DFT results

At the HSE06 on r²SCAN geometries level, an O atom (bonded to 1 In, 1 Ga and 1 Zn at 1.86 to 2.02 Å) in InGaZnO₄ (amorphous, low density, 4.75 g/cm³) (undefected host, quenched structure no. 7) (remark: such values missed their lab check; a learned potential made the glass) shows a nuclear quadrupole coupling constant C_Q of ¹⁷O of 5.36 MHz.

According to r²SCAN with semicore states, an O atom (bonded to 2 In and 1 Zn at 1.91 to 2.05 Å) in amorphous InZnO_x (In/Zn = 1/1) (undefected host, quenched structure no. 1) (remark: such values missed their lab check; a learned potential made the glass) has a nuclear quadrupole coupling constant C_Q of ¹⁷O of 5.20 MHz.